{"compound": "Cs4SnGe3Br12", "space_group": "Im-3m", "method": "r²SCAN+rVV10", "electron effective mass m* [m₀]": 0.25}
{"compound": "Rb2Cd3Br8", "space_group": "C2/m", "method": "r²SCAN+rVV10", "electron effective mass m* [m₀]": 0.39}
{"compound": "Li2PbNpBr8", "space_group": "P-1", "method": "r²SCAN+rVV10", "electron effective mass m* [m₀]": 19.00}
{"compound": "C15H8F2O", "space_group": "Pmn21", "method": "r²SCAN+rVV10", "electron effective mass m* [m₀]": 11.00}
{"compound": "FeSn2(CN)6", "space_group": "P-3", "method": "r²SCAN+rVV10", "electron effective mass m* [m₀]": 2.20}
{"compound": "Ca5V3O12F", "space_group": "P63/m", "method": "DFT (r2SCAN)", "electron effective mass m* [m₀]": 12.00}
{"compound": "K2ZrAs2", "space_group": "Ibam", "method": "r²SCAN+rVV10", "electron effective mass m* [m₀]": 1.90}
{"compound": "RbPdH2F8", "space_group": "P-1", "method": "DFT (r2SCAN)", "electron effective mass m* [m₀]": 7.90}
{"compound": "CaAu(SeO3)2", "space_group": "C2/c", "method": "DFT (r2SCAN)", "electron effective mass m* [m₀]": 13.00}
{"compound": "Ca3SiO", "space_group": "Imma", "method": "DFT (r2SCAN)", "electron effective mass m* [m₀]": 0.14}
{"compound": "CdV2O6", "space_group": "Pbcn", "method": "DFT (r2SCAN)", "electron effective mass m* [m₀]": 3.30}
{"compound": "LiInF4", "space_group": "Pbcn", "method": "DFT (r2SCAN)", "electron effective mass m* [m₀]": 0.59}
{"compound": "Bi2MgS4", "space_group": "Fd-3m", "method": "r²SCAN+rVV10", "electron effective mass m* [m₀]": 0.37}
{"compound": "Cs2VBr4", "space_group": "I4/mmm", "method": "r²SCAN+U+rVV10", "electron effective mass m* [m₀]": 1.50}
{"compound": "Ca3WO6", "space_group": "R-3", "method": "DFT (r2SCAN)", "electron effective mass m* [m₀]": 2.20}
{"compound": "LaAgGe2S6", "space_group": "C2/c", "method": "DFT (r2SCAN)", "electron effective mass m* [m₀]": 0.87}
{"compound": "CuMnSbO6", "space_group": "P42nm", "method": "r²SCAN+U", "electron effective mass m* [m₀]": 3.40}
{"compound": "KCa7Si3O12F3", "space_group": "P31c", "method": "DFT (r2SCAN)", "electron effective mass m* [m₀]": 0.61}
{"compound": "K3Np3HfS8", "space_group": "R-3m", "method": "r²SCAN+rVV10", "electron effective mass m* [m₀]": 0.41}
{"compound": "Pt(PO4)(OH)", "space_group": "P-1", "method": "DFT (r2SCAN)", "electron effective mass m* [m₀]": 2.10}
{"compound": "PrTbH2Br4", "space_group": "P-6m2", "method": "r²SCAN+rVV10", "electron effective mass m* [m₀]": 2.90}
{"compound": "Al2Te3", "space_group": "Cc", "method": "r²SCAN+rVV10", "electron effective mass m* [m₀]": 0.41}
{"compound": "Sr4Ca3MnO8", "space_group": "R-3m", "method": "r²SCAN+U", "electron effective mass m* [m₀]": 0.66}
{"compound": "BiOS", "space_group": "I4/mmm", "method": "r²SCAN+rVV10", "electron effective mass m* [m₀]": 0.34}
{"compound": "YMgAlS4", "space_group": "Imma", "method": "DFT (r2SCAN)", "electron effective mass m* [m₀]": 0.37}
{"compound": "CsTlSO4", "space_group": "Cmcm", "method": "DFT (r2SCAN)", "electron effective mass m* [m₀]": 0.59}
{"compound": "OsO4", "space_group": "C2/c", "method": "r²SCAN+rVV10", "electron effective mass m* [m₀]": 2.70}
{"compound": "Ba4GdCo3O12", "space_group": "Cm", "method": "r²SCAN+U", "electron effective mass m* [m₀]": 11.00}
{"compound": "KAgFe2Cl8", "space_group": "P-3m1", "method": "r²SCAN+U+rVV10", "electron effective mass m* [m₀]": 12.00}
{"compound": "C8H15AlN4O8P2", "space_group": "P-1", "method": "r²SCAN+rVV10", "electron effective mass m* [m₀]": 9.60}
{"compound": "CuCd2NpO6", "space_group": "C2/m", "method": "DFT (r2SCAN)", "electron effective mass m* [m₀]": 2.70}
{"compound": "KTaV2O8", "space_group": "Pnma", "method": "DFT (r2SCAN)", "electron effective mass m* [m₀]": 3.30}